DFT results

crystal; symmetry; system; functional; remark; result; measured
rhombohedral ordered Hf₀.₄Zr₀.₆C; R3̄m, No. 166; +0.5% biaxial strain in the (10-10) plane; DFT (PBE); -; relative change in the (101̄0) interplanar spacing -0.253 %; -
A15 Mo₃Ga; -; -; DFT (PBEsol); -; N(E) within ~0.2 eV of E_F 0.459 states/eV per atom; -
cubic BaCdFeH₆; F4̄3m, No. 216; -; DFT-LDA; -; electron band mass 0.99 m_e; -
rhombohedral Al₂NP; R3m, No. 160; Pm order with 50% unlike pairs; DFT (PBEsol); -; calculated band gap E_g 0.00 eV; -
tetragonal MnCu₃; P4/mmm, No. 123; -; DFT (PBE); not the ground state; calculated band gap E_g 0.00 eV; -
tetragonal ordered Ta₀.₅Nb₀.₅Ru₃; P4/mmm, No. 123; -; DFT (PBE); -; N(E) within ~0.2 eV of E_F 1.131 states/eV per atom; -
monoclinic TiSiGe; C2/m, No. 12; -1.2% biaxial strain in the (001) plane; DFT (PBEsol); -; "largest Ti–ligand distance in the first coordination shell 2.870 Å; relative change in the (001) interplanar spacing 0.706 %"; -
T′-lanthanum cuprate; I4/mmm, No. 139; +1.5% uniaxial strain along [100]; DFT (PBE); doubtful; N(E) within ~0.2 eV of E_F 0.124 states/eV per atom; -
monoclinic SbNiSe₃; C2/m, No. 12; at 4.5 GPa; rVV10; -; N(E) within ~0.2 eV of E_F 0.574 states/eV per atom; -
KMgScN2; P-4m2; -; PBE+rVV10L; without LO-TO splitting; highest Γ-point phonon frequency 494 cm⁻¹; -
tetragonal SrAl₂ZrO₆; I4̄2m, No. 121; at 10 GPa; PBE0@PBE; -; calculated smallest valence-to-conduction band gap at the same k-point 5.439 eV; -
chalcopyrite zinc tin arsenide; I4̄2d, No. 122; at 6 GPa; DFT (PBE); -; minimum optical phonon frequency ω_min at the Γ point (imaginary modes negative) 45.85 cm⁻¹; -
hexagonal niobium phosphide (NbP); P6₃/mmc, No. 194; -; DFT (PBE); -; minimum optical phonon frequency ω_min at the Γ point (imaginary modes negative) 151.9 cm⁻¹; -
CaCu5-type lanthanum pentanickel; -; -; DFT-LDA; doubtful; E_form -0.28 eV/atom; formation enthalpy = -158.9 kJ/mol (CaCu5 type)
orthorhombic Li₂PdFeF₇; Imma, No. 74; -; PBE+U; -; E_form -2.43 eV/atom; -
trigonal Fe₃Co₄Ni₂Sn₃; P3̄m1, No. 164; -; DFT (PBE); -; "N(E) within ~0.4 eV of E_F 0.936 states/eV per atom; degree of spin polarisation around E_F -53.90 %; largest atomic spin magnetic moment 2.950 μ_B"; -